DFT results

r2SCAN run on NaCuZrSe₃ in Pnma, No. 62 finished: V/N = 22.5 Å³ per atom
r²SCAN+U run on Li₂Mn₅Si₅O₁₆ in P1, No. 1 finished: V/N = 13.1 Å³ per atom